DFT results

Formula & Symmetry & System & Theory & Remark & Result \\
\hline
bare W(110) & - & reaction Hf(NMe2)4 → C8H23HfN4* + H* (by C-H scission; Hf(NMe2)4 = tetrakis(dimethylamido)hafnium) at a full inhibitor layer of (diethylamino)trimethylsilane (bound by SiMe3(NEt2) → SiC7H18N* + ½ H2; 2.0 per nm²), less one molecule per cell,, 1.48 nm² cell & optB88-vdW//r2SCAN+rVV10 & not checked against measurements & reaction energy to the adsorbed products, relative to the separated reactants -2.26 eV \\
0.5 ML O(3-fold hollow)/Mo(110)-(2×1) & - & surface Mo atom (bonded to O and 10 Mo, and to C and Zn of the adsorbate; 1.0 Å below the adsorbate-free surface's top heavy atom) beside intact adsorbed ZnEt2, coverage 0.89 per nm² & r2SCAN on r2SCAN+rVV10 geometries & at best metastable, as a reacted form is lower & Bader charge on Mo in the ground state 0.53 e; Bader charge of Mo with the core hole (hole charge included) 0.08 e \\
Rh(CO)$_{2}$ + Cl⁻ channel of DEA to gaseous RhCl(CO)$_{2}$ & - & - & r2SCAN-D4//ωB97X-D3(BJ) & not checked against measurements & thermochemical threshold at 0 K 0.25 eV \\
α-quartz SiO2 & P3221 & P on Si's site next to a vacancy of O, in its lowest form at each charge & HSE06 & the supercell may bias an open shell's anisotropy; it may have changed its form; not checked against measurements & ΔE$_{form}$ (+2% biaxial strain, (001) plane, q = 0) -62 meV \\
gaseous HSO2 & - & name: hydridodioxosulfur & binary-encounter-Bethe (BEB) theory on Hartree-Fock orbitals with an ωB97M-V threshold & not checked against measurements & total ionization cross section at an incident electron energy of 12 eV 0.0598 Å²; total ionization cross section at an incident electron energy of 15 eV 0.291 Å²; total ionization cross section at an incident electron energy of 20 eV 1.14 Å²; total ionization cross section at an incident electron energy of 30 eV 2.89 Å²; total ionization cross section at an incident electron energy of 50 eV 4.67 Å²; total ionization cross section at an incident electron energy of 70 eV 5.30 Å² \\
CH$_{3}$NH(a) → CH$_{2}$NH(a) + H(a) on the Si-terminated (111) face of CoSi$_{2}$ & - & - & harmonic transition-state theory on optB88-vdW//rev-vdW-DF2 & the same calculation in rev-vdW-DF2 missed its lab check on barriers & log10 of the forward rate constant in s⁻¹ at 200 °C 0.0; log10 of the forward rate constant in s⁻¹ at 300 °C 2.3; log10 of the forward rate constant in s⁻¹ at 400 °C 4.0; log10 of the backward rate constant in site⁻¹ s⁻¹ at 300 °C and unit coverages 5.8 \\
CI + Cl⁻ channel of DEA to gaseous CClI & - & - & ωB97M-V//ωB97X-D3(BJ) & not checked against measurements & thermochemical threshold at 0 K -0.13 eV \\
formation of Al(N(CH$_{3}$)$_{2}$)3* and Br* from Al(N(CH$_{3}$)$_{2}$)3Br* on the Al$_{3}$Ti(110) slab terminated by Al atoms & - & - & RPBE//rev-vdW-DF2 & - & activation energy from the adsorbed reactant 0.51 eV \\